With HSE06 ΔSCF on r2SCAN+rVV10 geometries, we obtain for a C atom (in C12H33HfN4; bonded to 2 H, N and C; C-N 1.45 Å, C-C 1.52 Å; one of 3 alike) of reacted Hf(NEtMe)4 (turned into C12H33HfN4 (with H from the slab, on O)) on amorphous HfO$_{2}$ surface with OH at an areal density of 6.7 nm⁻² (areal coverage of 0.42 per square nanometer) (remark: its lab check passed, but had no case like this; one small patch, and a learned potential made the glass; other products may be lower) a C 1s core-level binding energy (CLBE, from the surface's pre-adsorption vacuum level, aligned to one measured peak) of 289.95 eV. Calculations on the ligand transfer F* + SiHCl(CH3)2 → H* + SiFCl(CH3)2, which hands H to a top Hf atom (originally bonded to 6 F) on non-crystalline HfF$_{4}$ (cell area 1.39 nm²) with r2SCAN+rVV10 (remark: this method missed its lab check on barriers; one site of one small amorphous model) yield a barrier height measured from the adsorbed state of 1.23 eV, a transition-state energy vs. reactants at infinite separation of 0.35 eV, a barrier for the reverse step, starting from the adsorbed products of 0.26 eV and an overall barrier including desorption (largest rise from any state to a later one) of 1.78 eV. With r2SCAN+rVV10, we obtain for sphalerite-type Al$_{0.75}$Sc$_{0.25}$N with Mg and Zr occupying 4.17% and 4.17% of the cation sublattice, respectively (fully relaxed, single Al$_{32}$Sc$_{12}$Zr$_{2}$Mg$_{2}$N$_{48}$ SQS) a volume per cation of 23.22 Å³. With r2SCAN+rVV10, we obtain for a C atom (in C2H3O2; bonded to 3 H and C) of reacted acetic acid (split into C2H3O2 (on In) and H (on O)) on surface-hydroxylated bixbyite-structured In$_{2}$O$_{3}$(111) bearing 3.4 bridge-bonded OH per nm² (areal coverage of 0.56 per square nanometer) (remark: other products may be lower) a r(C-H) of 1.09 Å, a length of the C–C bond of 1.51 Å and a height above the topmost non-hydrogen atom of the adsorbate-free surface of 2.4 Å. Calculations on the reaction Si-Si + HCl → Si-Cl + H-Si of one molecule with one Si-Si bond in a-SiO_x with x = 1.75 (simulation cell: Si$_{40}$O$_{70}$) (cleaving one typical 2.38 Å bond, attacked Si center with 3 O and 1 Si ligands, leaving Si with 3 O and 1 Si, angles to the bond at the leaving atom 107°, 108° and 118°) with PBE0-D3(BJ) on r2SCAN+rVV10 geometries (remark: not checked against measurements; the glass is a bond-switching model) yield an E(pre-reaction complex) − E(empty glass) − E(free molecule) of -0.06 eV. Calculations on the reaction Zr(py)* + 4 F* → Zr vacancy + ZrF4(py)(g) (py = pyridine) at a top Zr atom (originally bonded to 6 F; already out on the surface, 6.4 Å from its lattice site) on m-ZrO$_{2}$($\bar{1}$11) fluorinated to 18.0 F per nm² (with surface reconstruction, 1.33 nm² surface cell) with ωB97M-V//r2SCAN+rVV10 (remark: not checked against measurements; includes a rearrangement of the surface; the surface has many rebuilt forms, and lower ones may exist; the surface is metastable, as it has a lower form) yield an E$_{des}$(etch product) of 3.23 eV. Calculations on Ge$_{Si}$–F$_{C}$ in 4H-silicon carbide (4H polytype, charge +1, on the C site with 4 Si at 1.89 Å and the Si site with 4 C at 1.89 to 1.90 Å, atom: C with 3 Si at 1.88 to 1.91 Å and 1 Ge at 2.05 Å, 2.0 Å from the defect) with HSE06 ΔSCF on r2SCAN geometries (remark: such values missed their lab check) yield a C 1s XPS chemical shift vs. the equivalent site in the defect-free crystal of 0.50 eV and a C 1s core-level shift with respect to the site-averaged pristine bulk value of 0.53 eV. Calculations on a W$_{i}$ center in α-gallium(III) nitride (charge state +2, S = 1, approximately Cs symmetry) with r2SCAN on HSE06 geometries yield a total spin population on the Ga atoms of 0.15 electrons, a total spin population on the N atoms of 0.43 electrons and a total spin population on the W atoms of 1.43 electrons.